Computed values

Task: estimate the r2SCAN+rVV10 result for Co_2 on fully CH₃-terminated Si(111) (one CH₃ on each top Si atom) (lowest-energy flat-lying configuration) (remark: may include a change of the surface itself; an atom lies within the surface; the flat form isn't level).
Answer: min. d(Co–Co), intracluster 2.65 Å, nearest-neighbor distance to a surface Si atom 2.25 Å, Bader charge transfer from the cluster to the support (positive when the cluster loses electrons) -0.15 e, Σm_Hirshfeld over the cluster atoms (spin only) 1.7 Bohr magnetons and cluster/support interaction energy with the isolated cluster kept at its adsorbed geometry (positive for attraction) 5.32 eV

Q: What does HSE06 ΔSCF on r2SCAN+rVV10 geometries give for a C atom (bonded to 3 H and Al; one of 2 alike) of intact adsorbed AlMe2F on hydroxylated α-Al2O3(0001), with 15.3 bridging OH per nm² (coverage 0.73 per nm²) (remark: not checked against measurements)?
A: The core-level C 1s binding-energy shift (relative to C bonded to 3 H and Al in gaseous AlMe2F) is -2.31 eV.

Task: estimate the DFT-PBEsol result for a single Ag atom adsorbed on the distorted bare (100) surface of cubic TaN (adsorbed without reacting with the surface) (remark: the same calculation in r2SCAN+rVV10 missed its lab check; a soft, vacancy-free slab, unlike the real crystal).
Answer: E_bind vs. free atom (> 0 if bound) 1.93 eV

Q: What does transition-state theory on optB88-vdW//r2SCAN+rVV10 give for the reaction BuSH → SBu* + H* (by S-H scission; BuSH = butanethiol) on bare Pt(111) (1.07 nm² cell, gas at 10 Pa) (remark: r2SCAN+rVV10 missed its lab check on sticking probabilities; its electronic state is in doubt)?
A: The Arrhenius activation energy of the reaction from the adsorbed state at 250 °C is 0.11 eV, the common logarithm of the forward reaction rate coefficient (per second, from the adsorbed state) at 250 °C is 11.6, the lg(k_rev/s⁻¹), T = 250 °C is 6.6 and the log10 of the fraction of impinging molecules that react at 250 °C is 0.0.

Task: estimate the r2SCAN ΔSCF result for a Zn atom (neighbours O at 1.99, 1.99 and 1.99 Å; H at 1.62 Å; nearest metal Zn at 2.91 Å; 1.62 Å from the defect) at interstitial H (charge -1; as H on metal; nearest metals Zn at 1.6 Å, Zn at 1.8 Å, In at 2.2 Å, Zn at 2.6 Å and Zn at 3.4 Å) in amorphous oxide of In and Zn in the atomic ratio 1:3 (remark: not checked against measurements; a learned potential made the glass; usually not the lowest form at this charge; includes a lasting rearrangement of the glass; without the cell's charged background, about 0.2 eV higher per unit of positive charge).
Answer: ΔBE(Zn 2p) relative to the Zn mean in the defect-free film 0.29 eV

Q: What does ωB97M-V without VV10//ωB97X-D3(BJ) give for gaseous SiCpCl (name: chloro(cyclopentadienyl)silicon) (remark: not checked against measurements)?
A: The mean static electronic polarizability ⟨α⟩ is 14.9 Å^3.

Task: estimate the rev-vdW-DF2 result for the reaction BH3* + Br* → BH2* + HBr* on Mo(111) (remark: not checked against measurements).
Answer: reaction energy with each species adsorbed separately 2.25 eV

Q: What does DFT-r2SCAN give for a Zn atom (bonded to 3 O and 1 H; to 4 O without the defect; 1.93 Å from the defect) at an O vacancy holding two H (charge +2; as one H on metal and a hydroxyl; the missing O was bonded to 1 In, 1 Ga and 2 Zn; nearest metals Ga at 1.7 Å, Zn at 2.1 Å, Zn at 2.3 Å, In at 2.8 Å and Ga at 3.5 Å) in amorphous In-Ga-Zn-O (In:Ga:Zn = 1:3:2) (remark: not checked against measurements; a learned potential made the glass; without the cell's charged background, about 0.2 eV higher per unit of positive charge; with the core hole its sign may differ)?
A: The initial-state chemical shift of the Zn 1s binding energy from its mean in the defect-free film is 0.83 eV and the Zn 1s BE shift (initial state only, same atom, defective minus pristine) is 1.06 eV.

Task: estimate the DFT-r2SCAN result for a Ga atom (neighbours O at 1.83, 1.85, 1.88 and 2.03 Å; nearest metal Ga at 3.01 Å; 2.77 Å from the defect) at an O vacancy (charge +2; the missing O was bonded to 3 Ga and 1 Zn; nearest metals Ga at 2.1 Å, Ga at 2.3 Å, Ga at 2.8 Å, Zn at 2.9 Å and Ga at 3.1 Å) in amorphous oxide of Ga and Zn in the atomic ratio 5:1 (remark: not checked against measurements; a learned potential made the glass; includes a lasting rearrangement of the glass; without the cell's charged background, about 0.2 eV higher per unit of positive charge; with the core hole its sign may differ).
Answer: initial-state chemical shift of the Ga 1s binding energy from its mean in the defect-free film 0.94 eV and Ga 1s BE shift (initial state only, same atom, defective minus pristine) 0.76 eV

Task: estimate the ωB97M-V//ωB97X-D3(BJ) result for the gas-phase dissociation GeCl2(OiPr)⁺ → GeCl2 + OiPr⁺ (rearranged) (remark: not checked against measurements; the ion is at best metastable).
Answer: dissociation energy D_0 -0.57 eV

Q: What does r2SCAN+rVV10 give for a slab model of the orthorhombic Pca21 ZrO₂ (101) surface (free-standing, 4 cation layers) (polar axis along c, 1×2 supercell, 1 O²⁻ transferred from the negative to the positive surface per 74 Å²) (remark: not checked against measurements; it may have no barrier to the lower form; only metastable)?
A: The ⟨d_bond⟩ in cation layer 1 from the P+ face is 2.057 Å, the ⟨d_bond⟩ in cation layer 2 from the P+ face is 2.155 Å, the ⟨d_bond⟩ in cation layer 3 from the P+ face is 2.147 Å and the ⟨d_bond⟩ in cation layer 4 from the P+ face is 2.070 Å.

Task: estimate the LDA on r2SCAN+rVV10 geometries result for a free-standing (100) film of 6 cation layers cut from brookite (Pbca) TiO2 (indexed on a 9.2 × 5.4 × 5.1 Å cell, with 4 H2O taken up on each face per 28 Å² cell) (remark: not checked against measurements; these methods wrongly put other TiO2 phases below rutile).
Answer: excess energy over bulk rutile (space group P42/mnm) and isolated H₂O at 0 K -545.2 meV per cation and energy of the parent bulk crystal relative to bulk rutile (P42/mnm) -31.7 meV per cation